Q: What does PET-OMat-S (machine-learned potential) give for B2NP (P3m1) (+1.5% biaxial strain in the (0001) plane)?
A: The strain energy is 6.058 meV atom⁻¹ and the mean in-plane normal stress in the tension-positive convention is 7.053 GPa.

Q: What does PBE give for fluorite-type SrCl2 (Fm-3m) (+1% biaxial strain in the (110) plane, other dimensions held)?
A: The calculated E_gap is 5.36 eV.
In the lab, unstrained SrCl2 (Fm-3m) shows a band gap of 7.5 eV.

Q: What does LDA give for OsO2 (P42/mnm)?
A: The DOS within ~0.2 eV of E_F is 0.510 states/eV per atom.

Q: What does LDA give for CsCl-type CoGa (on the lattice of CoAl)?
A: The DOS within ~0.2 eV of E_F is 0.572 states/eV per atom, the mean carrier speed at the Fermi energy is 2.906 10⁵ m/s and the largest local magnetic moment (spin contribution) is 0.000 Bohr magnetons.